Computed values

* the Σ27 (552)[1-10] symmetric tilt grain boundary in fcc Ir: r²SCAN smallest distance between two Ir atoms 2.49 angstrom